According to r2SCAN with HSE06 band edges, substitutional C on the O site in zinc selenite (space group No. 62) (site 8d at 0.19 0.08 0.37) (remark: further charges may be stable) has a no. of unpaired electrons for defect charge +4 of 0.00, a no. of unpaired electrons for defect charge +2 of 0.00, a no. of unpaired electrons for defect charge 0 of 0.00, a no. of unpaired electrons for defect charge -1 of 1 and a no. of unpaired electrons for defect charge -2 of 0.00.
According to r2SCAN with HSE06 band edges, substitutional Ga on the Sn site in pyrite-type tin dioxide has a no. of unpaired electrons for defect charge +2 of 1, a no. of unpaired electrons for defect charge +1 of 0.00, a no. of unpaired electrons for defect charge 0 of 1 and a no. of unpaired electrons for defect charge -1 of 0.00.
According to DFT-r2SCAN, the orthorhombic perovskite OsSrO3 (0 0 1) surface (terminated by 2 O, with O beneath) has an outward displacement of the outermost O atoms relative to the slab centre of 0.02 Å.
At the DFT-HSE06 level, a H interstitial defect in In4As3P (space group No. 215) shows a (+/0) thermodynamic transition level above the valence band edge of 0.65 eV and a (+/0) thermodynamic transition level below the conduction band edge of 0.00 eV.